Computed values

Formula; Symmetry; Case; Functional; Remark; Result
TcCs2Br6; Fm-3m; -; DFT (LDA); doubtful: it includes the strain energy of another functional's geometry; E_f -1.32 eV/atom
FeLaSi2; Cmcm; (100) slab, 8.2 Å slab; DFT-HSE06; -; calculated energy gap 0.00 eV
HfZrMoZn; F-43m; neutral H interstitial, 32-atom cell, from the pure elements; DFT-r2SCAN; -; ΔEf -0.33 eV
Sn2BaRb2Se4; C2/m; P(Se) (6-fold site), on 1 of 12 sublattice sites; DFT-HSE06; doubtful: it includes the strain energy of another functional's geometry; ΔE_sub 2.06 eV
VSrBaO4; Cmcm; -; PBEsol+DMFT; -; "largest paramagnetic-state d-shell local moment at long times 0.727 μ_B; largest instantaneous d-shell magnetic moment 1.582 μ_B; quasiparticle mass enhancement factor m*/mb 2.151"
kyanite (Al2SiO5); -; Cu(Si) (site 2 of 2), on 1 of 8 sublattice sites; r2SCAN+D4; doubtful: the cell isn't fully relaxed; ΔE_sub 10.28 eV
InScN2; Pmc21; (010) slab, 6.1 Å slab; DFT-PBEsol; -; γ_surf 1.30 J/m²
α-tungsten diphosphide; -; Al(W), on 1 of 12 sublattice sites; DFT-HSE06; -; ΔE_sub 1.66 eV
HgSnS; P3m1; (11-20) surface, 3.9 Å film; DFT-HSE06; -; calculated Eg^dir 1.937 eV
LiNbO2; R3m; Mo substituting for Nb, 1 in 13; DFT-r2SCAN; -; "calculated maximum gap around the Fermi energy 1.636 eV; calculated HOMO-LUMO energy gap ΔEHL 0.000 eV"
NiTiBaP2; I-4m2; Ti(Ni) (q = 0), 25 atoms per supercell; DFT-r2SCAN; -; calculated HOMO-LUMO energy gap ΔEHL 0.000 eV
Al3Ag; P4/nmm; (001) slab, 15.8 Å slab; DFT-HSE06; doubtful: it includes the strain energy of another functional's geometry; γ_surf 1.16 J/m²